Computed values

Compound, Symmetry, Case, Functional, Result, measured
Bi2Sb2STe5, No. 8, "arsenic substituting for tellurium (As_Te) (site 5 of 5), substituted fraction x = 1/15", r2SCAN+D3(BJ), "a 7.368 angstrom; lattice parameter b 4.231 angstrom; unit-cell edge length c 20.37 angstrom; ⟨d_NN⟩ (dopant site, 3-fold coordination) 2.743 angstrom; per-atom volume change ΔV/V_0 -2.021 %", -
ZnPt2LaSi, No. 129, "aluminum substituting for zinc (Al_Zn), dopant: Al, 12.5%", r2SCAN, "a 4.262 angstrom; unit-cell edge length c 10.37 angstrom; ⟨d_NN⟩ (dopant site, 4-fold coordination) 2.572 angstrom; per-atom volume change ΔV/V_0 0.030 %", -
ZnNiGd, No. 157, -, PBEsol, a 6.938 angstrom; unit-cell edge length c 3.742 angstrom, -
ZnCd4Te5, No. 82, -, PBEsol, a 10.12 angstrom; unit-cell edge length c 6.407 angstrom, -
Cd5MgSeTe5, No. 6, "phosphorus substituting for selenium (P_Se), substituted fraction x = 1/4", r2SCAN, "a 7.898 angstrom; lattice parameter b 4.562 angstrom; unit-cell edge length c 11.20 angstrom; ⟨d_NN⟩ (dopant site, 4-fold coordination) 2.509 angstrom; per-atom volume change ΔV/V_0 -0.578 %", -
Zr5P2S4, No. 166, "arsenic substituting for phosphorus (As_P), substituted fraction x = 1/6", r2SCAN+D3(BJ), "a 3.622 angstrom; unit-cell edge length c 56.13 angstrom; ⟨d_NN⟩ (dopant site, 6-fold coordination) 2.665 angstrom; per-atom volume change ΔV/V_0 0.728 %", -
Sn8Ge3Si5, No. 6, -, r2SCAN, a 8.585 angstrom; lattice parameter b 4.244 angstrom; unit-cell edge length c 12.82 angstrom, -
O1-nickel dioxide, No. 164, "selenium substituting for oxygen (Se_O), substituted fraction x = 1/18", r2SCAN+D3(BJ), "a 2.799 angstrom; ⟨d_NN⟩ (dopant site, 3-fold coordination) 2.280 angstrom", -
Cu2NiRu, No. 160, -, PBEsol, a 2.569 angstrom; unit-cell edge length c 24.73 angstrom; theoretical density 10.11 g/cm3; nearest-neighbor distance averaged over all atoms 2.504 angstrom; smallest interatomic separation 2.498 angstrom, -
C15 Pt2Ce, -, -, PBEsol, a 7.654 angstrom, "a = 7.73 Å (MgCu2 type (C15), X-ray diffraction)"
wurtzite beryllium oxide, -, "indium substituting for beryllium (In_Be), substituted fraction x = 1/18", r2SCAN, "a 2.756 angstrom; unit-cell edge length c 4.498 angstrom; ⟨d_NN⟩ (dopant site, 4-fold coordination) 2.091 angstrom; per-atom volume change ΔV/V_0 7.540 %", -
C40 chromium disilicide, -, "cadmium substituting for silicon (Cd_Si), dopant: Cd, 2.08%", r2SCAN, "a 4.391 angstrom; unit-cell edge length c 6.316 angstrom; ⟨d_NN⟩ (dopant site, 10-fold coordination) 2.584 angstrom; per-atom volume change ΔV/V_0 1.195 %", -